Crystal	Symmetry	Functional	Result
tetragonal PaPd6Tl	P4/mmm, tetragonal	r²SCAN	electrons per atom (filled shells, Pa 6d) 3.1; band centre from the Fermi level (filled shells, Pa 6d) -3.99 eV; electrons per atom (filled shells, Pa 5f) 1.6; band centre from the Fermi level (filled shells, Pa 5f) -2.79 eV; electrons per atom (filled shells, Pd 4d) 9.2; band centre from the Fermi level (filled shells, Pd 4d) -3.43 eV
monoclinic Fe2I8Mg	C2/m, monoclinic	r²SCAN+U+rVV10	net moment 0.0 μB/atom
tetragonal CdNaRbTe2	I-4m2, tetragonal	r²SCAN+rVV10	nearest neighbours (Cd–Te) 2.94 Å; nearest neighbours (Na–Te) 2.94 Å; nearest neighbours (Rb–Te) 3.92 Å
ScZr4Te8	R-3m	r²SCAN+rVV10	field gradient Vzz (Sc) 1.02 ×10²¹ V/m²; field gradient's asymmetry (Sc) 0.00; quadrupole coupling size (Sc) 5.45 MHz; highest NQR line (Sc) 1.17 MHz
rhombohedral GaS3Se4Y8	R-3m, rhombohedral	r²SCAN	plasma frequency 3.06 eV; rms Fermi velocity 5.38 ×10⁵ m/s; resistivity times mean free path 30.4 ×10⁻¹⁶ Ω m²; lowest plasma frequency 2.39 eV; highest plasma frequency 3.34 eV; resistivity times mean free path along best axis 26.0 ×10⁻¹⁶ Ω m²
Cs4PaSe4	I-42m	HSE06	sizes of the largest moments within atomic spheres (Pa) 0.82 μB
orthorhombic Ca4Mg2Sr	Cmmm, orthorhombic	r²SCAN	mean Bader basin volume (Sr) 28.1 Å³; mean Bader basin volume (Ca) 26.7 Å³; mean Bader basin volume (Mg) 57.5 Å³
tetragonal AgGa2S4	P-42m, tetragonal	r²SCAN	net moment 0.1 μB/atom
Nb2WFe5B2	P4/mbm	r²SCAN	states at Fermi level with spin-orbit coupling 0.50 per eV per atom; cohesive energy with spin-orbit coupling 5.73 eV/atom
orthorhombic Ba2Sn3	Cmce, orthorhombic	r²SCAN	energy of formation -0.7 eV/atom
triclinic Au2Cl8Re	P-1, triclinic	r²SCAN+rVV10	states at Fermi level with spin-orbit coupling 0.46 per eV per atom
monoclinic C8H14CuN4O8	P21/c, monoclinic	r²SCAN+rVV10 shifted to the HSE06 gap	onset of direct absorption at 1 per μm 5.48 eV; calculated onset above band gap 1.15 eV; onset of direct absorption at 10 per μm 5.81 eV; direct absorption at 589 nm 0.00 per μm; efficiency of an ideal solar cell 0.5 μm thick by direct absorption 0.0 %